r2SCAN+rVV10 predicts that YAsS₃ (Ama2) (at 600 K) has a cubic-to-harmonic force ratio in percent at classical thermal displacements of 27, a 4ph percentage of the scattering rate of heat-carrying modes of 23 and a percentage contribution of tunneling to thermal conductivity of 36.
r2SCAN gives SnPdF₆ (R3̄) (at 300 K) a cubic-to-harmonic force ratio in percent at classical thermal displacements of 20, a 4ph percentage of the scattering rate of heat-carrying modes of 21 and a percentage contribution of tunneling to thermal conductivity of 5.
r2SCAN gives TaLaCa₂N₄ (Pmn2₁) (at 300 K) a cubic-to-harmonic force ratio in percent at classical thermal displacements of 15, a 4ph percentage of the scattering rate of heat-carrying modes of 4 and a percentage contribution of tunneling to thermal conductivity of 2.
r2SCAN+rVV10 gives OsY₄Br₄ (C2/c) (at 600 K) a cubic-to-harmonic force ratio in percent at classical thermal displacements of 21, a 4ph percentage of the scattering rate of heat-carrying modes of 9 and a percentage contribution of tunneling to thermal conductivity of 22.
r2SCAN predicts that Tb₂CuS₂O₁₄Te₂ (P1̄) (at 300 K) has a cubic-to-harmonic force ratio in percent at classical thermal displacements of 13, a 4ph percentage of the scattering rate of heat-carrying modes of 18 and a percentage contribution of tunneling to thermal conductivity of 12.
r2SCAN gives PbB₄O₇ (Pmn2₁) (at 300 K) a cubic-to-harmonic force ratio in percent at classical thermal displacements of 10, a 4ph percentage of the scattering rate of heat-carrying modes of 10 and a percentage contribution of tunneling to thermal conductivity of 5.
r2SCAN gives Sm₄O₄Se₃ (Amm2) (at 300 K) a cubic-to-harmonic force ratio in percent at classical thermal displacements of 16, a 4ph percentage of the scattering rate of heat-carrying modes of 5 and a percentage contribution of tunneling to thermal conductivity of 4.
r2SCAN+rVV10 predicts that Mo₂CrSe₂S₄ (R3m) (at 600 K) has a cubic-to-harmonic force ratio in percent at classical thermal displacements of 17, a 4ph percentage of the scattering rate of heat-carrying modes of 7 and a percentage contribution of tunneling to thermal conductivity of 0.00.
r2SCAN predicts that BiAgSr₃O₆ (R3̄c) (at 300 K) has a cubic-to-harmonic force ratio in percent at classical thermal displacements of 18, a 4ph percentage of the scattering rate of heat-carrying modes of 20 and a percentage contribution of tunneling to thermal conductivity of 27.
r2SCAN gives SnGeO₄ (Cmmm) (at 600 K) a cubic-to-harmonic force ratio in percent at classical thermal displacements of 17, a 4ph percentage of the scattering rate of heat-carrying modes of 7 and a percentage contribution of tunneling to thermal conductivity of 3.
r2SCAN gives Sc6TeO12 (R-3) (at 300 K) a cubic-to-harmonic force ratio in percent at classical thermal displacements of 13, a 4ph percentage of the scattering rate of heat-carrying modes of 14 and a percentage contribution of tunneling to thermal conductivity of 10.
r2SCAN gives RhEuSr₃O₆ (R3̄c) (at 300 K) a cubic-to-harmonic force ratio in percent at classical thermal displacements of 15, a 4ph percentage of the scattering rate of heat-carrying modes of 5 and a percentage contribution of tunneling to thermal conductivity of 9.
r2SCAN+U predicts that Co₂O₃ (Pbca) (at 600 K) has a cubic-to-harmonic force ratio in percent at classical thermal displacements of 15, a 4ph percentage of the scattering rate of heat-carrying modes of 2 and a percentage contribution of tunneling to thermal conductivity of 5.
r2SCAN predicts that MgCuP₄O₁₂ (C2/c) (at 600 K) has a cubic-to-harmonic force ratio in percent at classical thermal displacements of 19, a 4ph percentage of the scattering rate of heat-carrying modes of 27 and a percentage contribution of tunneling to thermal conductivity of 53.
r2SCAN gives SnCaBa (P4/nmm) (at 600 K) a cubic-to-harmonic force ratio in percent at classical thermal displacements of 25, a 4ph percentage of the scattering rate of heat-carrying modes of 19 and a percentage contribution of tunneling to thermal conductivity of 8.
r2SCAN gives tetragonal Ta (P4₂/mnm) (at 300 K) a cubic-to-harmonic force ratio in percent at classical thermal displacements of 9, a 4ph percentage of the scattering rate of heat-carrying modes of 3 and a percentage contribution of tunneling to thermal conductivity of 3.